First-principles data

rhombohedral Nb2CS2 (space group R-3m) by r2SCAN+rVV10 -> theoretical E_gap 0.00 eV; vs experiment: Nb2CS2 (MXene): band gap = 0 eV (a metal, no gap)
cubic Cs4PbCd3Cl12 (space group Im-3m) by r2SCAN+rVV10 shifted to the HSE06 gap -> long-wavelength limit of the optical refractive index n_∞ 1.84, clamped-ion dielectric permittivity ε(∞) 3.37, RI at 589 nm 1.88, constringence 23, energy at which direct absorption first reaches 1 per micrometre 4.29 eV, theoretical blueshift of the absorption onset from the bandgap 0.64 eV
monoclinic Pr(SO4)(OH) (space group P21/c) by r2SCAN shifted to the HSE06 gap -> refractive index (589 nm, 20° from c) 1.73, RI at 589 nm (along b) 1.75, index of refraction at 41° to the a-axis for a wavelength of 589 nm 1.75
La2Mo3O12 (space group P-421m) by r²SCAN -> m_h* (ab plane) 19 m_0
K2ReCl5F (space group I4mm) by HSE06 -> theoretical E_gap 2.88 eV
trigonal CdPtF6 (space group P-31c) by r²SCAN -> formation energy per atom -1.92 eV atom⁻¹
monoclinic CaLaMnNbO6 (space group Pc) by r2SCAN+U -> electric field gradient (EFG) V_zz at calcium nuclei -2.33 ×10²¹ V/m², asymmetry parameter of the electric field gradient at Ca 0.36, magnitude of the Ca quadrupole coupling constant 2.30 MHz, highest-frequency Ca NQR line 0.485 MHz, electric field gradient (EFG) V_zz at lanthanum nuclei -11.8 ×10²¹ V/m², asymmetry parameter of the electric field gradient at La 0.17
monoclinic NaZn2GaBr6 (space group C2/c) by r2SCAN+rVV10 -> theoretical E_gap 2.97 eV
Cs2Pt(CN)4Cl2 (space group C2/c) by r2SCAN shifted to the HSE06 gap -> long-wavelength limit of the optical refractive index n_∞ 1.71, clamped-ion dielectric permittivity ε(∞) 2.94, RI at 589 nm 1.75, long-wavelength birefringence 0.048, birefringence (λ = 589 nm) 0.062, constringence 31
wurtzite manganese(II) oxide (space group P63mc) by r2SCAN+U -> B/G ratio 4.55, longitudinal wave speed c_L 5.86 km s⁻¹, speed of sound (transverse waves) 2.42 km s⁻¹, average sound speed v_avg 2.74 km s⁻¹, θ_D 344 K, glass limit of κ_lat 1.1 W m⁻¹ K⁻¹; vs experiment: MnO (Fm-3m): Debye temperature = 534 K (300 K, from elastic constants, derived from measured elastic moduli at T); MnO (rock salt, Fm-3m): longitudinal speed of sound = 6.669 km/s (single crystal, 296 K, Hill average from single-crystal constants, ultrasonic pulse), transverse speed of sound = 3.587 km/s (280 K, Hill average of single-crystal constants, pulse ultrasonics)
tetragonal LaAg2Zn4 (space group I4/mmm) by r²SCAN -> bare plasma frequency ω_pl 4.80 eV, root mean square (RMS) electron velocity on the Fermi surface 7.30 ×10⁵ m/s, ρλ 16.2 ×10⁻¹⁶ Ω m², minimum plasma energy ħω_p 4.45 eV, maximum plasma energy ħω_p 5.43 eV, product of bulk resistivity and mean free path (ρ_0λ) along the optimal axis 13.1 ×10⁻¹⁶ Ω m²
cubic Cu3Ir4O12 (space group Im-3) by r²SCAN -> volume per atom 10.5 Å³/atom
tetragonal Cu2MnSnTe4 (space group I-42m) by r2SCAN+rVV10 -> Mn-projected spin moment magnitude from a calculation with spin-orbit coupling 4.31 μ_B
rhombohedral NpHTeI (space group R3m) by r2SCAN+rVV10 -> volume per atom 26.3 Å³/atom
cubic NiPdAuZn (space group F-43m) by r²SCAN -> number of electrons in occupied 3d states per Ni atom 9.0, nickel 3d band centre (filled states only, Fermi level at zero) -1.09 eV, number of electrons in occupied 4d states per Pd atom 9.5, palladium 4d band centre (filled states only, Fermi level at zero) -3.00 eV, number of electrons in occupied 5d states per Au atom 9.7, gold 5d band centre (filled states only, Fermi level at zero) -5.01 eV
trigonal KPbInCl6 (space group P-31c) by r2SCAN+rVV10 -> electron DOS effective mass 2.7 m_0, effective density of states for electrons at T = 300 K 1.1e+20 cm⁻³, energy offset of the second conduction band from the first 0.00 eV, hole effective mass 15 m_0, effective hole mass for density of states calculations 18 m_0, effective density of states in the valence band at 300 K 2e+21 cm⁻³
tetragonal ordered Ba0.5Ca0.5Te (space group I41/amd) by r2SCAN shifted to the HSE06 gap+SOC -> long-wavelength limit of the optical refractive index n_∞ 2.38, clamped-ion dielectric permittivity ε(∞) 5.68, RI at 589 nm 2.60, long-wavelength birefringence 0.005, birefringence (λ = 589 nm) 0.014, energy at which direct absorption first reaches 1 per micrometre 2.56 eV
potassium graphite (KC8) by r²SCAN (remark: metallic, and in good metals electrons carry most of the heat) -> carrier thermal conductivity at 300 K according to the Wiedemann–Franz law 70 W m⁻¹ K⁻¹, B/G ratio 1.41, longitudinal wave speed c_L 10.4 km s⁻¹, speed of sound (transverse waves) 6.28 km s⁻¹, average sound speed v_avg 6.95 km s⁻¹, θ_D 890 K, glass limit of κ_lat 2.4 W m⁻¹ K⁻¹; vs experiment: Debye temperature = 234.8 K (stage-1 graphite intercalation compound)
BaSr2PbS4 (space group Imma) by r2SCAN+rVV10 -> electron DOS effective mass 0.58 m_0, effective density of states for electrons at T = 300 K 1.1e+19 cm⁻³, energy offset of the second conduction band from the first 0.08 eV, hole effective mass 1.1 m_0, effective hole mass for density of states calculations 2.3 m_0, effective density of states in the valence band at 300 K 8.7e+19 cm⁻³
NiIrZnGa (space group F-43m) by r2SCAN+SOC -> m_orb(Ni) for M ∥ a 0.015 μ_B, m_orb(Ir) for M ∥ a 0.009 μ_B
orthorhombic WPd6Cu5 (space group Cmmm) by r²SCAN -> electric field gradient (EFG) V_zz at tungsten nuclei 2.85 ×10²¹ V/m², asymmetry parameter of the electric field gradient at W 0.70
orthorhombic FrCeCdSe3 (space group Cmcm) by r2SCAN+rVV10 -> Ce-projected spin moment magnitude from a calculation with spin-orbit coupling 1.01 μ_B
In7Bi (space group I4/mmm) by r²SCAN -> ρλ along the worst axis 12.3 ×10⁻¹⁶ Ω m²
Y2Mg7 (space group R-3m) by r²SCAN -> volume per atom 25.3 Å³/atom
TlOs(PO4)2 (space group P-3) by r²SCAN -> VB1–VB2 splitting in the spin channel of the VBM 0.31 eV
trigonal Na2CoAgH6 (space group P-3m1) by r2SCAN+SOC -> energy separation of the spin-split valence bands 0.00 meV, valence-band spin-splitting constant 0.00 eV Å, conduction band spin-splitting energy 0.00 meV, spin-splitting coefficient α_CB 0.00 eV Å
hexagonal CsNpO2(CO3) (space group P63/mmc) by r2SCAN shifted to the HSE06 gap -> energy at which direct absorption first reaches 1 per micrometre 4.85 eV, theoretical blueshift of the absorption onset from the bandgap 0.80 eV, energy at which direct absorption first reaches 10 per micrometre 7.62 eV, linear absorption coefficient (direct transitions, 589 nm) 0.00 per μm, maximum theoretical PV efficiency for a 0.5-micrometer-thick absorber (direct absorption only) 0.0 %
cubic UNi2Sn (space group Fm-3m) by r²SCAN -> magnetic moment 0.00 Bohr magnetons per atom
VNi6Ge (space group P4/mmm) by r²SCAN -> bulk modulus (K) 224 GPa
HfTi5Ru6 (space group Immm) by r²SCAN -> unscreened Drude plasma energy 3.96 eV, lowest unscreened intraband plasma energy over electric-field directions 3.79 eV, lowest-energy plasmon 10.63 eV, opaque-surface solar absorptance α_sol 44 %, luminous transmittance T_lum for a 10 nm thin film 11 %, width of the photon-energy range with hyperbolic dispersion 0.00 eV
monoclinic Au2VBr6 (space group C2/c) by r2SCAN+U+rVV10 -> magnetic moment 0.12 Bohr magnetons per atom
orthorhombic Ti3Ga2Al3 (space group Pmmm) by r²SCAN -> nearest-neighbour bond length d(Ti–Al) 2.70 Å, nearest-neighbour bond length d(Ga–Al) 2.73 Å, nearest-neighbour bond length d(Ti–Ga) 2.78 Å